With HSE06+D3, we obtain for MoSeS (space group P63mc) a net magnetic moment μ of 0.00 μB per atom. Calculations on Rb3HgO5P (space group Cm) with r2SCAN meta-GGA yield a modulus of rigidity of 5 GPa and a Young's modulus (Y) of 12 GPa. Calculations on TlAu2Li (space group Cmcm) with r2SCAN meta-GGA yield a net magnetic moment μ of 0.00 μB per atom. Calculations on a (331)-oriented half-Heusler SnIrTa surface with r²SCAN+rVV10 (remark: may be polar) yield a γ_surf of 2.64 J/m^2. With r2SCAN meta-GGA, we obtain for Mg2Ba3As2F4 (space group I4/mmm) a bulk elastic modulus of 51 GPa. With r2SCAN meta-GGA, we obtain for a (110)-oriented RhCoFe2 surface (space group Fm-3m) a work function φ of 4.83 eV. In experiments on K2S2O6 (P321), the formation enthalpy is -413.6 kcal/mol (298 K). With r2SCAN meta-GGA, we obtain for K2S2O6 (space group P321) a heat of formation of -1.78 eV atom⁻¹. With r²SCANh, we obtain for MoTiMgO6 (space group P3) a total (electronic + ionic) dielectric constant of 24.0.